orthorhombic Ir3 O8 Ru1 [Cmmm] / PET-OMat-S (machine-learned potential) / min. optical phonon freq. at Γ (imag. as negative): 160.7 1/cm
zinc-blende aluminium nitride, uniaxially strained by +2% along [001], zero transverse strain / r²SCAN / min. optical phonon freq. at Γ (imag. as negative): 641.4 1/cm / mean clamped-ion dielectric constant: 4.291 / n_avg (long-wavelength limit, mean over directions): 2.071 / birefringence Δn (ne − no): -0.001 [lab value: unstrained AlN (wurtzite, P63mc): refractive index = 2.2 (300 K); unstrained AlN (zinc blende, F-43m): electronic permittivity = 4.2]